DFT results

Crystal	Symmetry	Case	Method	Remark	Result	experimental value
SrZnSSe	R3m, #160	-	LDA+U	-	hole effective mass (harmonic mean over directions) 0.359 mₑ	-
SnTi₃Se₆Te₂	P3m1, #156	under 4.5 GPa	r2SCAN+rVV10	-	cell length a 3.612 Å; lattice constant c 23.73 Å; volumetric mass density 6.139 g/cm3; ⟨d_NN⟩ 2.604 Å; mean bond length between the Ti site and its 6 nearest neighbours 2.580 Å	-
BaTiH₄	R-3m, #166	-	HISS	-	elastic tensor component C33 182.3 GPa; elastic tensor component C44 51.72 GPa; polycrystalline Poisson's ratio ν (Hill average) 0.282; v_L (polycrystal) 4.833 km s⁻¹; transverse wave speed c_T in a polycrystalline solid 2.664 km s⁻¹; θ_D^el 390.6 K	-
Mg₄Pt₂PdCu	R-3m, #166	-	r2SCAN	-	bulk modulus K 111 GPa	-
ZnGaNO	Pca2₁, #29	uniaxial strain ∥ [100]: -1.5%	r2SCAN	-	cell length a 5.490 Å; unit-cell parameter b 6.465 Å; lattice constant c 5.230 Å; volumetric mass density 5.908 g/cm3; ⟨d_NN⟩ 1.932 Å; min. Ga–1NN distance 1.914 Å	-
hcp La	P6₃/mmc, #194	-	HSE06	-	elastic tensor component C13 16.73 GPa; elastic tensor component C33 48.46 GPa; elastic tensor component C44 8.15 GPa; polycrystalline Poisson's ratio ν (Hill average) 0.307; v_L (polycrystal) 2.624 km s⁻¹; transverse wave speed c_T in a polycrystalline solid 1.385 km s⁻¹	La (A3 (hexagonal), P63/mmc): Poisson's ratio 0.288; La (α, P63/mmc): longitudinal speed of sound 2770 m/s, or 2.77 km/s, transverse speed of sound 1540 m/s, or 1.54 km/s
Hf₂ZrGeO₈	Pm, #6	-	PBEsol	-	atomic volume 19 Å³ per atom	-
BeCd₃S₄	I-42m, #121	-	PBEsol	-	bulk modulus K 70 GPa	-
Co4PdPt	Cm	-	BEEF-vdW	-	total magnetic moment per atom 1.3 μB/atom	-
Y2InGaC2O2	P3m1	-	HSE06	-	computed E_g (direct) 2.418 eV	-
C-type Lu₂Si₂O₇	-	under 3 GPa	MGGAC	-	hole effective mass (harmonic mean over directions) 2.812 mₑ	-
Si2H7NS	Cc	-	LDA	doubtful	hole effective mass (harmonic mean over directions) 1.711 mₑ	-
CsYbS₂	P6₃/mmc, #194	-	MS2	-	atomic volume 28 Å³ per atom	-
double perovskite Cs₂AgAuCl₆	I4/mmm, #139	-	PBEsol	-	lowest optical-branch frequency at the BZ center (negative for an imaginary mode) 38.41 cm⁻¹	-
Ba₂PbZr₃O₉	C2, #5	biaxially strained by +3.6% in the (100) plane, cell otherwise fixed	HSE06	-	computed E_g (direct) 5.024 eV	-
Sr₂Bi₂O₂Se₃	C2/m, #12	-	HSE06	-	computed E_g (direct) 1.803 eV	-